[r2SCAN] MgHf4Zn [P4/mmm], (110) surface, 8.9 Å film: mean distance to the nearest neighbour = 2.909 Å, distance between the film's outermost nuclei = 7.346 Å, shortest distance between two atoms = 2.805 Å